Sr$_{2}$PtTiO$_{6}$ (space group #87), Ni$_\text{i}$ center
functional: r2SCAN, against HSE06's band edges
depth of the deepest CTL from the closest band edge: 0.63 eV

Ac(CN$_{2}$)Cl (space group #11), B$_\text{C}$ center
functional: r2SCAN+rVV10, against HSE06's band edges
depth of the deepest CTL from the closest band edge: 1.17 eV
depth of the donor charge transition level from the CBM: 4.27 eV
E$_{A}$ − E$_{V}$ of the dopant: 1.17 eV

CdSb$_{2}$ (space group #98), N$_\text{i}$ center
functional: r2SCAN+rVV10, against HSE06's band edges
depth of the deepest CTL from the closest band edge: 0.12 eV

sodium tetrabromogallate (space group #62), H$_\text{i}$ center
functional: r2SCAN+rVV10, against HSE06's band edges
depth of the deepest CTL from the closest band edge: 2.09 eV
depth of the donor charge transition level from the CBM: 2.09 eV
acceptor ionization energy: 2.69 eV
formation energy of H_i⁺ at the VBM: -0.39 eV